Calculated properties

HSE06 on r2SCAN geometries predicts that an O atom (bonded to 2 In and 1 Ga; 3.56 Å from the defect) at interstitial H (charge -1; as H on metal; nearest metals In at 1.7 Å, Zn at 2.8 Å, Ga at 3.6 Å and Ga at 3.8 Å) in low-density amorphous structure of InGaZnO₄ at 4.75 grams per cubic centimetre (remark: such values missed their lab check; a learned potential made the glass; usually not the lowest form at this charge) has a C_Q(¹⁷O) of 5.35 MHz.